{"compound": "ZnInGaO4", "space_group": "R3m", "system": "Sb on In's site, ordered model, charge +2", "method": "HSE06", "distance from Sb to O (the 5 nearest O) [Å]": 2.01, "stretching force constant between Sb and O (the 5 nearest O) [eV/Å²]": 9.2, "distance from Sb to O (the 6th nearest O) [Å]": 2.01, "stretching force constant between Sb and O (the 6th nearest O) [eV/Å²]": 8.6}
{"compound": "Ca-doped polar orthorhombic Hf₀.₅Zr₀.₅O₂ (Pca2₁) with Ca on 3.12% of cation sites and charge-compensating vacancies on 1.56% of O sites", "system": "clamped to the polar phase's (001) plane at -1% biaxial strain, in its own lowest orientation, one quasi-random Zr16Hf15CaO63 cell", "method": "HSE06 on r²SCAN+rVV10 geometries", "remark": "not checked against measurements", "calculated band gap (counting any defect levels) [eV]": 5.1}
{"compound": "wurtzite Al₀.₇₅Sc₀.₂₅N doped with 2.08% B on the cation sites", "system": "stress-free, one quasi-random Al35Sc12BN48 cell", "method": "HSE06", "remark": "this method missed its lab check", "calculated band gap (counting any defect levels) [eV]": 4.7}
{"compound": "wurtzite-type AlN with zinc substituted on 8.33% and titanium on 8.33% of the cation sites", "system": "(0001) film at +1% biaxial strain, one quasi-random Al40Zn4Ti4N48 cell", "method": "r2SCAN", "remark": "not checked against measurements", "longitudinal sound speed along c at open circuit [km/s]": 9.79}
{"compound": "Mo(NH₃)Br₂* → MoBr₂* + NH₃* on the Mo/N-terminated β-Mo₂N(001) surface", "method": "harmonic transition-state theory on RPBE//rev-vdW-DF2", "log10 of the forward rate constant in s⁻¹ (200 °C)": 3.6, "log10 of the forward rate constant in s⁻¹ (300 °C)": 5.3, "log10 of the forward rate constant in s⁻¹ (400 °C)": 6.5}
{"compound": "Ge–Si bond cleavage by aqueous HF₂⁻ in Ge(OSiH₃)₃-SiH₃ (a cluster model of SiGe beneath its native oxide)", "system": "3 further explicit waters, etchant at 1 mol/L, associative path", "method": "B3LYP-D4/C-PCM", "remark": "this method missed its lab check; B3LYP-D4 and ωB97M-V disagree, so the saddle may be misplaced; ωB97M-V's barriers for Ge and SiGe are far above those from measured etch rates", "Gibbs energy rise at 25 °C (between the two points that set ωB97M-V's barrier) [kJ/mol]": 200.0}
{"compound": "bare Ge(100), with buckled dimers (p(2×2))", "system": "Hf atom (in C9H24HfN3; bonded to 3 N, and to 2 Ge of the surface) of the adsorbed product of the step Hf(NEtMe)4 → Hf(NEtMe)3* + NEtMe*, coverage 0.78 per nm²", "method": "r²SCAN+rVV10", "remark": "the product may have lower forms", "shortest bond length Hf-N [Å]": 2.02, "longest bond length Hf-N [Å]": 2.31, "shortest bond length Hf-Ge (to the surface) [Å]": 2.66, "longest bond length Hf-Ge (to the surface) [Å]": 2.88, "height above the adsorbate-free surface's top heavy atom [Å]": 1.3}
{"compound": "4H-SiC", "system": "(P_Si + Vac_Si) complex, 4H polytype, charge -1, spin 1, on the hexagonal site of Si and the quasi-cubic site of Si, about Cs symmetry, nucleus: C with 3 Si at 1.82 Å, 3.32 Å from the atom with the most spin", "method": "PBEsol on HSE06 geometries", "isotropic ¹³C hyperfine coupling a [MHz]": 48.3, "axial ¹³C hyperfine coupling b (A∥ = a + 2b) [MHz]": 16.8, "net spin on the atom (in its Voronoi cell) [electrons]": 0.398}
{"compound": "amorphous In-Ga-Zn oxide (In:Ga:Zn = 3:2:1)", "system": "Ga atom (bonded to 4 O at 1.82 to 1.89 Å), defect-free, quenched sample 1", "method": "HSE06 on r²SCAN geometries", "remark": "such values missed their lab check; a learned potential made the glass", "quadrupole coupling C_Q of ⁷¹Ga [MHz]": -12.0}
{"compound": "product complex (PC) for the ligand exchange RuCl₄(g) + BH₃(g) → RuHCl₃(g) + BH₂Cl(g)", "system": "singlet", "method": "ωB97X-D3(BJ)", "Ru-Cl distance (bond that the reaction breaks) [Å]": 3.44, "Ru-Cl Mayer bond order (bond that the reaction breaks)": 0.06, "B-H distance (bond that the reaction breaks) [Å]": 1.56, "B-H Mayer bond order (bond that the reaction breaks)": 0.29, "Ru-H distance (bond that the reaction forms) [Å]": 1.58, "Ru-H Mayer bond order (bond that the reaction forms)": 0.67}
{"compound": "gas-phase dissociative ionization e⁻ + SbEt3 → SbEt2 + C2H5⁺ + 2 e⁻", "method": "r²SCAN-D4//ωB97X-D3(BJ)", "remark": "not checked against measurements", "thermochemical threshold energy at 0 K [eV]": 10.41}
{"compound": "atomic O adsorbed on Pt(111), with a quarter layer of O in fcc hollows (2×2)", "system": "coverage 0.94 per nm²", "method": "RPBE", "shortest bond from adsorbate O to surface Pt [Å]": 2.03}